Calculated properties

PBE+D3(BJ) gives the GaAlO3 (100) surface in Pmn2_1 (7.7-Å-thick slab) (remark: doubtful: the cells may differ in a second way, such as a distortion that only some of them made, so their differences needn't come from the stated change) an ionization potential of 6.66 eV.

PBE gives the Si-I (110) surface (H-passivated thin film, t = 3.9 Å) an ionization potential of 5.14 eV.